wurtzite AlN [P63mc], Y on Al's site next to Zr on Al's site, charge -1, spin 1, about Cs symmetry, nucleus: N with 2 Al at 1.80 Å, 1 Zr at 2.10 Å and 1 Y at 2.25 Å, 2.1 Å from the atom with the most spin by r²SCAN on HSE06 geometries (remark: sensitive to the k-mesh) -> ¹⁴N nuclear quadrupole coupling constant 0.70 MHz, site spin magnetisation (Voronoi-cell integration) 0.097 electrons
BN [F-43m], C on B's site next to a vacancy of B, charge +1, spin 3/2, about Cs symmetry, nucleus: N with 3 B at 1.53 Å, with the most spin by r²SCAN on HSE06 geometries -> ¹⁴N nuclear quadrupole coupling constant 2.67 MHz, site spin magnetisation (Voronoi-cell integration) 0.668 electrons
wurtzite GaN [P63mc], Os on Ga's site, charge +3, spin 1, about C3v symmetry, nucleus: N with 1 Os at 1.86 Å and 3 Ga at 2.07 to 2.09 Å, 1.86 Å from the atom with the most spin, mean of 3 alike by r²SCAN on HSE06 geometries -> ¹⁴N nuclear quadrupole coupling constant 1.07 MHz, site spin magnetisation (Voronoi-cell integration) 0.137 electrons